[SevenNet-l3i5 (machine-learned potential)] TaMoN2 (P3m1): bulk modulus B = 302 GPa
[WC] ZnPbS2 (R-3m): bulk modulus B = 85 GPa
[PET-OMat-S (machine-learned potential)] SnSi4C5 (P3m1): bulk modulus B = 178 GPa
[PET-OMAD-S (machine-learned potential)] BaZrSe3 (Pnma): bulk modulus B = 46 GPa
[GFN1-xTB (tight binding)] Ga2Al4NP5 (P3m1): bulk modulus B = 72 GPa
[MACE-MPA-0 (machine-learned potential)] Zn2HfSiO6 (R3): bulk modulus B = 127 GPa
[PET-MAD-S 1.6 (machine-learned potential)] ZrSn2N4 (Pm): bulk modulus B = 100 GPa
[GGA-PBE] Y2STe2 (P-6m2): bulk modulus B = 47 GPa
[DFT-LDA] cubic barium stannate (Pm-3m): bulk modulus B = 167 GPa; vs experimental value: bulk modulus 146 GPa (cubic, ceramic)
[SevenNet-l3i5 (machine-learned potential)] CrMnSb2 (Pnnm): bulk modulus B = 70 GPa
[revPBE+D3(BJ)] CsCl-type LiAg: bulk modulus B = 63 GPa
[EAM (force field)] FeCo3PtNi3 (P4mm): bulk modulus B = 179 GPa